First-principles data

h-WO3 [No. 191]
functional: CAM-B3LYP
calculated widest DOS gap near the Fermi level E_F: 4.667 eV
calculated ε(lowest unoccupied) − ε(highest occupied): 4.667 eV
measured: WO3 (hexagonal, P6/mmm): optical gap 3.17 eV (nanostructure, hydrothermal nanosheet film grown with 20% ethanol, UV-Vis Tauc plot)

Al3PAs2 [Pm], neutral As vacancy (site 3 of 4), 48-atom cell
functional: optB86b-vdW
calculated widest DOS gap near the Fermi level E_F: 0.870 eV
calculated ε(lowest unoccupied) − ε(highest occupied): 0.208 eV